crystal, case, functional, remark, result
"methylated amorphous SiO2 (a model of SiOCH), with 2.8 Si-CH3 and 1.4 OH per nm²", "tricarbonyl(trimethylenemethane)ruthenium adsorbed on a full inhibitor layer of butyltrihydroxysilane (bound by Si(nBu)(OH)3 → SiC4H11O3* + H*; 2.8 per nm²), less one molecule per cell,, 1.45 nm² cell, gas at 10 Pa", transition-state theory on r2SCAN+rVV10, not checked against measurements; one patch of a glass that a learned potential made; the slab may have a lower form; with estimated vibrations, "log₁₀ of the equilibrium fractional surface coverage of the undissociated molecule at 250 °C, reactions excluded -6.6"
bare Ru(0001), "(cyclopentadienyl)tris(dimethylamido)hafnium adsorbed on a full inhibitor layer of 1-hexyne (bound by BuCCH → C6H9* + ½ H2; 6.3 per nm²), 1.57 nm² cell, gas at 10 Pa", transition-state theory on optB88-vdW//r2SCAN+rVV10, not checked against measurements; with estimated vibrations, "log₁₀ of the equilibrium fractional surface coverage of the undissociated molecule at 250 °C, reactions excluded -8.4"
W(110) (clean surface), "tricarbonyl(trimethylenemethane)ruthenium adsorbed on a full inhibitor layer of butanethiol (bound by BuSH → C4H9* + S* + ½ H2; 2.7 per nm²), 10 Pa gas pressure, 1.48 nm² cell", transition-state theory on r2SCAN+rVV10, not checked against measurements; with estimated vibrations, "log₁₀ of the equilibrium fractional surface coverage of the undissociated molecule at 250 °C, reactions excluded -8.7"
bare Ir(111), "HfCl4 adsorbed, 1.02 nm² cell, gas at 10 Pa", transition-state theory on optB88-vdW//r2SCAN+rVV10, not checked against measurements, "log₁₀ of the equilibrium fractional surface coverage of the undissociated molecule at 250 °C, reactions excluded 0.0"
"NH/TiN(111) (1 ML, adsorbed at the next-layer N sites)", "HfCl4 adsorbed, 10 Pa gas pressure, 0.93 nm² cell", transition-state theory on rev-vdW-DF2//r2SCAN+rVV10, not checked against measurements, "log₁₀ of the equilibrium fractional surface coverage of the undissociated molecule at 250 °C, reactions excluded -2.0"
OH-terminated amorphous HfO2 (6.7 OH nm⁻²), "tetrakis(dimethylamido)hafnium adsorbed on a full inhibitor layer of chlorotrimethylsilane (bound by SiMe3Cl + H* → SiC3H9* + HCl; 2.5 per nm²), 10 Pa gas pressure, 1.19 nm² cell", transition-state theory on optB88-vdW//r2SCAN+rVV10, not checked against measurements; one patch of a glass that a learned potential made; with estimated vibrations, "log₁₀ of the equilibrium fractional surface coverage of the undissociated molecule at 250 °C, reactions excluded -4.6"
a-Si3N4 slab terminated by NH2 (4.3 nm⁻²) and NH (4.3 nm⁻²), "tricarbonyl(trimethylenemethane)ruthenium adsorbed on a full inhibitor layer of benzotriazole (bound by benzotriazole + NH2* → C6H4N3* + NH3; 3.4 per nm²), 10 Pa gas pressure, 1.16 nm² cell", transition-state theory on optB88-vdW//r2SCAN+rVV10, not checked against measurements; one patch of a glass that a learned potential made; the slab has a lower form; with estimated vibrations, "log₁₀ of the equilibrium fractional surface coverage of the undissociated molecule at 250 °C, reactions excluded -6.9"
bare Cu(111), "SiH2I2 adsorbed on a full inhibitor layer of butanethiol (bound by BuSH → C4H9S* + ½ H2; 6.1 per nm²), less one molecule per cell,, 1.48 nm² cell, gas at 10 Pa", transition-state theory on r2SCAN+rVV10, not checked against measurements; with estimated vibrations, "log₁₀ of the equilibrium fractional surface coverage of the undissociated molecule at 400 °C, reactions excluded -7.5"
amorphous Al2O3 with 7.2 OH per nm², "(dimethylamino)dimethyl(3,3,3-trifluoropropyl)silane adsorbed, 1.11 nm² cell, gas at 10 Pa", transition-state theory on r2SCAN+rVV10, not checked against measurements; one patch of a glass that a learned potential made; the slab has a lower form, "log₁₀ of the equilibrium fractional surface coverage of the undissociated molecule at 250 °C, reactions excluded -4.3"
hydroxylated m-ZrO2(-111) with 4.5 × 10¹⁴ bridging OH/cm², "MoO2Cl2 adsorbed on a full inhibitor layer of ethanol (bound by EtOH + OH* → C2H5O* + H2O; 4.5 per nm²), less one molecule per cell,, 10 Pa gas pressure, 1.33 nm² cell", transition-state theory on r2SCAN+rVV10, not checked against measurements; with estimated vibrations, "log₁₀ of the equilibrium fractional surface coverage of the undissociated molecule at 400 °C, reactions excluded 0.0"
dimerized Si(100)-(2×1) surface saturated with one H atom per dimer atom, "bis(cyclopentadienyl)ruthenium adsorbed, 10 Pa gas pressure, 1.18 nm² cell", transition-state theory on ωB97M-V//r2SCAN+rVV10, not checked against measurements, "log₁₀ of the equilibrium fractional surface coverage of the undissociated molecule at 250 °C, reactions excluded -6.7"